Simulation summary

Task: estimate the rev-vdW-DF2//r²SCAN+rVV10 result for MoCl5 adsorbed on a full inhibitor layer of 1,3-dimethylimidazol-2-ylidene (bound by IMe → C5H7N2* + ½ H2; 3.4 per nm²), less one molecule per cell, on bare TiN(100) surface (1.78 nm² cell) (remark: not checked against measurements; its electronic state is in doubt).
Answer: ΔE_ads for the molecularly adsorbed state (negative = stable) -5.06 eV

Task: estimate the HSE06-D3(BJ)//r²SCAN+rVV10 result for dicarbonyl(cyclopentadienyl)(ethyl)ruthenium adsorbed on a full inhibitor layer of (dimethylamino)trimethylsilane (bound by SiMe3(NMe2) + H* → SiC3H9* + C2H7N; 2.8 per nm²) on amorphous SiO2 with 4.1 OH per nm² (1.45 nm² cell) (remark: not checked against measurements; one patch of a glass that a learned potential made; the slab has a lower form).
Answer: ΔE_ads for the molecularly adsorbed state (negative = stable) -0.62 eV

Task: estimate the rev-vdW-DF2//r²SCAN+rVV10 result for Mo(CO)6 adsorbed on a full inhibitor layer of methanethiol (bound by MeSH + OH* → CH3S* + H2O; 4.5 per nm²) on amorphous Al2O3 film surface with an areal OH density of 7.2/nm² (1.11 nm² cell) (remark: not checked against measurements; includes a rearrangement of the surface; one patch of a glass that a learned potential made; the slab has a lower form).
Answer: ΔE_ads for the molecularly adsorbed state (negative = stable) -0.54 eV

Q: What does rev-vdW-DF2//r²SCAN+rVV10 give for tetrakis(dimethylamido)hafnium adsorbed on a full inhibitor layer of CF3COOH (bound by CF3COOH → C2OF3* + O* + ½ H2; 3.4 per nm²), less one molecule per cell, on bare W(110) slab (1.48 nm² cell) (remark: not checked against measurements; the adsorbed precursor is ionized, so this holds only at about one per cell)?
A: The ΔE_ads for the molecularly adsorbed state (negative = stable) is -1.27 eV.